DFT results

1. CH3CH2I* → C2H5* + I* on Rh(111) precovered with 3.0 PF3/nm², lateral cell area: 1.01 nm²: rev-vdW-DF2 (remark: not checked against measurements) reaction energy (each species adsorbed separately) -1.18 eV